Calculated properties

crystal; system; functional; result
gaseous CoCp(py)⁺; cation of: (cyclopentadienyl)(pyridine)cobalt; ωB97M-V//ωB97X-D3(BJ); ground-state spin multiplicity (2S + 1) 4
gaseous Mo(OH)Cl3I; -; ωB97M-V//ωB97X-D3(BJ); spin multiplicity of the ground state 2
gaseous Mn(OH)(hfac)⁺; cation of: (hexafluoroacetylacetonato)(hydroxo)manganese; ωB97M-V//ωB97X-D3(BJ); ground-state spin multiplicity (2S + 1) 5
gaseous Cu(Si(CH2)(CH3)2(CHCH2))(hfac); hfac: hexafluoroacetylacetonate; ωB97M-V//ωB97X-D3(BJ); spin multiplicity of the ground state 2